First-principles data

When As substituting for S (site 1 of 5) in HgZn6S5Se2 in Cm (1 in 15) is calculated with MACE-MPA-0 (machine-learned potential), the substitutional energy is 1.80 eV.
We ran r²SCAN on a cadmium-for-gallium substitution (Cd_Ga) in Ga4Zn3Mg2 in Fmmm (1 in every 16 substituted) and found that its substitutional energy is -0.03 eV.
We ran PET-OMat-S (machine-learned potential) on Cu substituting for Ag (site 1 of 3) in Pd2Ag5 in C2/m (1 in 20) and found that its substitutional energy is 0.23 eV.
We ran PBEsol on Ti substituting for W (site 4 of 4) in NbW7 in P4/mmm (1 in 28) and found that its substitutional energy is -0.46 eV.
When a bismuth-for-silicon substitution (Bi_Si) in Mn3Si in P4/mmm (1 in every 8 substituted) is calculated with MACE-MPA-0 (machine-learned potential), the substitutional energy is 4.21 eV.
We ran HSE06 on I substituting for Te (site 1 of 2) in Cu2CdGeSTe3 in Cm (1 in 12) (remark: doubtful: it includes the strain energy of another functional's geometry) and found that its substitutional energy is 0.73 eV.
When a tellurium-for-selenium substitution (Te_Se) (next to 6 La) in YLa4Se5 in I4/mmm (1 in every 25 substituted) is calculated with MACE-MPA-0 (machine-learned potential), the substitutional energy is 1.03 eV.
We ran HSE06 on a nickel-for-copper substitution (Ni_Cu) in Al2CuTi3 in P2/m (1 in every 4 substituted) and found that its substitutional energy is -0.31 eV.
When a strontium-for-calcium substitution (Sr_Ca) in Al4MgCa in F-43m (1 in every 8 substituted) is calculated with OFR2, the substitutional energy is 0.35 eV.
We ran AM05 on a gold-for-zinc substitution (Au_Zn) (site 2 of 2) in ZnHgCdS3 in Pmm2 (1 in every 4 substituted) (remark: doubtful: it includes the strain energy of another functional's geometry) and found that its substitutional energy is 2.65 eV.
When an antimony-for-iron substitution (Sb_Fe) (next to 8 Fe) in Fe11Si5 in Pm-3m (1 in every 22 substituted) is calculated with PBEsol, the substitutional energy is 1.99 eV.
We ran r²SCAN+rVV10 on a selenium-for-oxygen substitution (Se_O) (site 2 of 4) in Bi2SrO4 in C2/m (1 in every 16 substituted) and found that its substitutional energy is 2.25 eV.
When a copper-for-nickel substitution (Cu_Ni) in Ni3C in P6_322 (1 in every 18 substituted) is calculated with LDA (remark: doubtful: it includes the strain energy of another functional's geometry), the substitutional energy is 0.57 eV.
We ran r²SCAN+SOC on Pb substituting for Sn in K2NbSnO6 in Fm-3m (1 in 4) (remark: doubtful: it includes the strain energy of another functional's geometry) and found that its substitutional energy is 3.28 eV.
We ran vdW-DF2 on Sb substituting for Si (site 3 of 3) in Nb5Si3 in Fmmm (1 in 12) and found that its substitutional energy is 2.75 eV.
When a boron-for-silicon substitution (B_Si) (site 4 of 8) in SnGeSi4 in Pm (1 in every 16 substituted) is calculated with SevenNet-l3i5 (machine-learned potential), the substitutional energy is 1.02 eV.
When an antimony-for-germanium substitution (Sb_Ge) (9-fold site) in Sr5Ge3 in I4/mcm (1 in every 12 substituted) is calculated with r²SCAN+SOC (remark: doubtful: it includes the strain energy of another functional's geometry), the substitutional energy is -1.01 eV.
We ran PBEsol on Sb substituting for V in VRh3 in Pm-3m (1 in 8) and found that its substitutional energy is 0.52 eV.
We ran r²SCAN+rVV10 on a calcium-for-lanthanum substitution (Ca_La) in Al4NiLa2Ge2 in I4/mmm (1 in every 8 substituted) and found that its substitutional energy is 0.45 eV.
We ran r²SCAN on Re substituting for Mo in TaVMoRu in P4mm (1 in 8) and found that its substitutional energy is -0.50 eV.
We ran HSE06 on a tin-for-magnesium substitution (Sn_Mg) in In3MgCa4 in R-3m (1 in every 4 substituted) and found that its substitutional energy is -0.82 eV.
We ran r²SCAN+rVV10 on a niobium-for-iron substitution (Nb_Fe) in Pt3Fe in P4/mmm (1 in every 8 substituted) and found that its substitutional energy is -1.95 eV.
We ran PBEsol on a phosphorus-for-selenium substitution (P_Se) in NaCl-type SnSe (1 in every 16 substituted) (remark: doubtful) and found that its substitutional energy is 0.95 eV.
We ran r²SCAN+rVV10 on a nickel-for-iron substitution (Ni_Fe) in Al6Fe in Cmcm (1 in every 4 substituted) and found that its substitutional energy is -0.08 eV.